compound, symmetry, method, remark, formation enthalpy [eV per atom]
Ti6Si2P, P-62m, MS-PBEl, -, -0.84
Li6Cl2IBr3, P1, r2SCAN, -, -1.85
BeTe, P42/mnm, PBEsol+D3(BJ), doubtful: it includes the strain energy of another functional's geometry, -0.21
InGa2AlP4, P3m1, r2SCAN, -, -0.51
RhPdZnAl, P4mm, SOGGA, -, -0.78
LaIn2Ge2, P-3m1, HSE06, -, -0.42
MoPtNi2, I4/mmm, GAM, -, -0.04
Cs6Au2I3Br, C2, PBEsol, -, -1.20